Simulation summary

Crystal  Case  Theory  Remark  Zinc-67 quadrupolar coupling C_Q [MHz]
amorphous InGaZnO4  Zn atom (bonded to 4 O; 3.34 Å from the defect) at an O vacancy holding one H (charge -1; as H on metal; the missing O was bonded to 1 In, 2 Ga and 1 Zn; nearest metals Ga at 2.0 Å, Zn at 2.0 Å, Ga at 2.2 Å, In at 2.4 Å and Zn at 3.3 Å)  LAK on r²SCAN geometries  such values missed their lab check; a learned potential made the glass; it may ionize in a larger cell; metals trap two of the electrons, and in HSE06 such forms are almost never as stable as charge +1  -21.8